Formula	Space group	System	Method	Remark	PAW-sphere p spin population of the atom [electrons]
alpha-quartz SiO2	P3221	vacancy of O next to a vacancy of O, charge -1, spin 1/2, about C2 symmetry, nucleus: O with 2 Si at 1.59 to 1.66 Å, 3.27 Å from the atom with the most spin, mean of 2 alike	hybrid DFT (HSE06)	-	0.002
monoclinic hafnium oxide	No. 14	point defect S<sub>O</sub>, charge +3, spin 1/2, on the O site with 3 Hf at a mean 2.08 Å, about C1 symmetry, nucleus: O with 1 S at 1.98 Å and 3 Hf at 2.12 to 2.20 Å, 1.98 Å from the atom with the most spin	hybrid DFT (HSE06)	this charge is never the stable one	0.117
α-Al2O3	R-3c	vacancy of O next to interstitial H, charge 0, spin 1/2, about C1 symmetry, nucleus: O with 4 Al at 1.85 to 1.96 Å, 1.87 Å from the atom with the most spin	hybrid DFT (HSE06)	this charge is never the stable one	0.015
beta-silicon nitride	-	B<sub>Si</sub>–C<sub>N</sub> center, charge +1, spin 1/2, on the N site with 3 Si at a mean 1.73 Å, about C1 symmetry, nucleus: N with 3 Si at 1.73 to 1.74 Å, 2.77 Å from the atom with the most spin	hybrid DFT (HSE06)	-	0.028